Computed values

TASK on r2SCAN geometries gives lutetium-doped P6₃mc ZnO with 1.39% substitution on the zinc sublattice (5.9×10²⁰ dopant atoms/cm³) (periodic dopants in charge state q = 0, undoped lattice parameters from r2SCAN, w/o SOC) (remark: the same calculation in HSE06 missed its lab check) an optical effective mass along c (undoped host with as many electrons in rigid bands) of 0.386 m_e and an optical effective mass perpendicular to c (undoped host with as many electrons in rigid bands) of 0.404 m_e.
DFT (r2SCAN) gives α-Ga$_{2}$O$_{3}$ (R-3c) containing 1.3×10²¹ cm⁻³ substitutional Hf on Ga sites (3.12% site fraction) (periodic dopants in charge state q = 0, undoped lattice parameters from r2SCAN, w/o SOC) (remark: the same calculation in HSE06 missed its lab check) an optical effective mass along c (undoped host with as many electrons in rigid bands) of 0.454 m_e and an optical effective mass perpendicular to c (undoped host with as many electrons in rigid bands) of 0.431 m_e.
DFT (r2SCAN) predicts that F-doped Zn$_{2}$SnO$_{4}$ (P$_{4122}$), 3.12% F_O, 1.5×10²¹ cm⁻³ (periodic neutral doping, mixed 3 Zn / 1 Sn neighbour shell, cell fixed at the r2SCAN lattice of the undoped host, site symmetry 1, no SOC) (remark: the same calculation in HSE06 missed its lab check; another form is close in energy, and other methods may prefer it) has an optical effective mass along c (undoped host with as many electrons in rigid bands) of 0.465 m_e and an optical effective mass perpendicular to c (undoped host with as many electrons in rigid bands) of 0.474 m_e.
TASK on r2SCAN geometries gives InGaZnO4 (R3m) with Sn on 4% of the Zn sites (4.9×10²⁰ cm⁻³) (crystal with Ga and Zn in separate layers, periodic array of neutral dopants, at the undoped r2SCAN lattice, no spin-orbit coupling) (remark: the same calculation in HSE06 missed its lab check) an optical effective mass along c (undoped host with as many electrons in rigid bands) of 0.444 m_e and an optical effective mass perpendicular to c (undoped host with as many electrons in rigid bands) of 0.415 m_e.
TASK on r2SCAN geometries gives InAlP2 (P-4m2) with Zn on 6.25% of the In sites (6.8×10²⁰ cm⁻³) (ordered alloy, periodic array of neutral dopants, at the undoped r2SCAN lattice, no spin-orbit coupling) (remark: the same calculation in HSE06 missed its lab check) an optical effective mass along c (undoped host with as many holes in rigid bands) of 0.723 m_e and an optical effective mass perpendicular to c (undoped host with as many holes in rigid bands) of 0.613 m_e.
DFT (r2SCAN) gives α-Ga$_{2}$O$_{3}$:H (R-3c) with 1.04% of O replaced by H (6.5 × 10^20 cm^-3) (periodic dopants in charge state q = 0, undoped lattice parameters from r2SCAN, w/o SOC) (remark: the same calculation in HSE06 missed its lab check) an optical effective mass along c (undoped host with as many electrons in rigid bands) of 0.385 m_e and an optical effective mass perpendicular to c (undoped host with as many electrons in rigid bands) of 0.368 m_e.
DFT (r2SCAN) predicts that W-substituted R3m InGaZnO$_{4}$ (Ga-site fraction 4%, dopant density 4.9×10²⁰ cm⁻³) (Ga and Zn in different layers, q = 0 dopant with periodic images, r2SCAN lattice of the undoped host, site point group 3m, no SOC) (remark: the same calculation in HSE06 missed its lab check; another form is close in energy, and other methods may prefer it) has an optical effective mass along c (undoped host with as many electrons in rigid bands) of 0.355 m_e and an optical effective mass perpendicular to c (undoped host with as many electrons in rigid bands) of 0.354 m_e.
TASK on r2SCAN geometries predicts that oxygen-doped P6₃mc InN with 2.78% substitution on the nitrogen sublattice (8.9×10²⁰ dopant atoms/cm³) (periodic dopants in charge state q = 0, undoped lattice parameters from r2SCAN, w/o SOC) (remark: the same calculation in HSE06 missed its lab check) has an optical effective mass along c (undoped host with as many electrons in rigid bands) of 0.367 m_e and an optical effective mass perpendicular to c (undoped host with as many electrons in rigid bands) of 0.403 m_e.
r2SCAN on r2SCAN+rVV10 geometries predicts that 2H-MoS$_{2}$ (space group P63/mmc) with Sb replacing 2.08% of the S atoms (7.7×10²⁰ cm⁻³) (layered bulk, periodic dopants (q = 0), undoped r2SCAN+rVV10 cell, w/o SOC) (remark: the same calculation in HSE06 missed its lab check) has an optical effective mass along c (undoped host with as many holes in rigid bands) of 1.07 m_e and an optical effective mass perpendicular to c (undoped host with as many holes in rigid bands) of 0.781 m_e.
LAK on r2SCAN+rVV10 geometries gives 2H-WSe$_{2}$ (space group P63/mmc) with Sb replacing 1% of the Se atoms (3.2×10²⁰ cm⁻³) (layered bulk, periodic dopants (q = 0), undoped r2SCAN+rVV10 cell, w/o SOC) (remark: the same calculation in HSE06 missed its lab check) an optical effective mass along c (undoped host with as many holes in rigid bands) of 0.886 m_e and an optical effective mass perpendicular to c (undoped host with as many holes in rigid bands) of 0.801 m_e.
LAK on r2SCAN geometries gives InGaZnO4 (R3m) with Ta on 4% of the In sites (4.9×10²⁰ cm⁻³) (crystal with Ga and Zn in separate layers, periodic array of neutral dopants, at the undoped r2SCAN lattice, no spin-orbit coupling) (remark: the same calculation in HSE06 missed its lab check) an optical effective mass along c (undoped host with as many electrons in rigid bands) of 0.426 m_e and an optical effective mass perpendicular to c (undoped host with as many electrons in rigid bands) of 0.412 m_e.
TASK on r2SCAN geometries gives InN (P63mc) with Si on 1.39% of the In sites (4.5×10²⁰ cm⁻³) (periodic array of neutral dopants, at the undoped r2SCAN lattice, no spin-orbit coupling) (remark: the same calculation in HSE06 missed its lab check) an optical effective mass along c (undoped host with as many electrons in rigid bands) of 0.288 m_e and an optical effective mass perpendicular to c (undoped host with as many electrons in rigid bands) of 0.318 m_e.